Simulation summary

With PBE+D3, we obtain for Zn3CdS3Se in Amm2 an E_form of -0.8 eV/atom.

Calculations on a sheet of Sb2Te3 in R-3m (2 layers) with HSE06 yield an ionisation energy of 4.8 eV.

With r2SCAN, we obtain for FeCoNi in C2/m a DOS near E_F (about ±0.2 eV) of 0.726 states/eV per atom, a DOS spin polarization near E_F of -63.84 % and a highest spin moment of any atom of 2.655 Bohr magnetons.

With PBEsol, we obtain for the PbAs₂O₆ (112̄0) surface in P3̄1m (10.0 Å slab) an ionisation energy of 7.1 eV.

Calculations on Br substituting for S (site 1 of 2) in Ga2SeS in P3m1 (1 in 8) with LDA yield a calculated width of the largest electronic gap close to E_F of 0.491 eV and a calculated E_LUMO − E_HOMO of 0.000 eV.

With PBE, we obtain for the (10-10) surface of HfZr in R-3m (6.4 Å film) a workfunction of 3.7 eV.

Calculations on the point defect Nᵢ× in Cu₂As in P4/nmm (24-atom supercell, Cu-rich conditions) with PBEsol yield an E_form of 2.4 eV.

Calculations on W₄Te₃SSe₄ in Pm with rev-vdW-DF2 yield a cell volume per atom of 22 Å3/atom.

Calculations on the CdHgZn₃S₅ (112̄0) surface in R3m (5.9 Å slab) with PBEsol yield a calculated direct band gap of 1.951 eV.

With PBE, we obtain for Ga₄PAs₂Sb in Cm (remark: without LO-TO splitting) a maximum zone-center phonon frequency (no LO-TO splitting) of 331 1/cm.

With PBE, we obtain for akimotoite (MgSiO₃) in R3̄ a cell parameter a of 4.782 Å, a unit-cell parameter c of 13.70 Å, a mass density of 3.686 g/cm^3, an average nearest-neighbor distance ⟨d_NN⟩ of 1.829 Å and a Si–neighbour distance averaged over the 6 closest atoms of 1.815 Å. Experiment gives it a = 4.736, c = 13.55 Å (akimotoite (ilmenite type), 298 K) and a density of 3.807 g/cm³ (ilmenite, 298 K).

Calculations on W₃MoSe₆Te₂ in Pm with r2SCAN+D3(BJ) yield a hole conductivity effective mass (directional harmonic mean) of 1.004 m0.

With r2SCAN, we obtain for the (11-20) surface of BiCu in P63/mmc (11.1 Å film) a workfunction of 4.3 eV.

Calculations on the point defect Va(O)× (site 3 of 4) in HfZrO₄ in Pmmn (48-site supercell, all Δμ = 0 relative to the elemental phases) with PBE (remark: doubtful: it includes the strain energy of another functional's geometry) yield an E_form of 5.9 eV.

With PBEsol, we obtain for a neutral Al vacancy (site 5 of 6) in Al6P5As in P3m1 (36-atom cell) an average nearest-neighbor outward relaxation at the defect site of -0.120 Å and a max. displacement of host atoms of 0.175 Å.

Calculations on CsRbSnClI₅ in Imm2 with PBEsol yield a highest phonon frequency at q = 0 for the cell used in the calculation of 262.1 1/cm.

With PBEsol, we obtain for In₂GaSb₃ in Imm2 a bulk modulus of 45 GPa.

With PBEsol, we obtain for CrB-type CaSi a DOS near E_F (about ±0.2 eV) of 0.464 states/eV per atom and a Fermi velocity averaged over the Fermi surface of 3.732 10⁵ m/s.

With PBEsol, we obtain for the point defect As(Sb) in SrCuSb in P6₃/mmc (1 out of 8) a DOS near E_F (about ±0.4 eV) of 0.243 states/eV per atom.

Calculations on the (010) surface of Sb2SeTe2 in Cm (4.2 Å film) with RPBE+D3 yield a CBM depth below vacuum of 3.1 eV.

Calculations on Ga3P3H2 in R3m with PBE+D3(BJ) yield an electron band mass of 0.21 m0.

Calculations on the point defect Pt(Ru) (site 2 of 4) in Ta₂NbRu₉ in Cmmm (x_Pt = 5.56%) with TPSS yield a DOS near E_F (about ±0.4 eV) of 1.043 states/eV per atom.

Calculations on ZrWS₂ in Pmm2 with TPSS yield a DOS near E_F (about ±0.4 eV) of 0.551 states/eV per atom.

With revPBE+D3(BJ), we obtain for Cs2PbSnI4Br2 in Pmmm a calculated band-gap energy of 0.6 eV.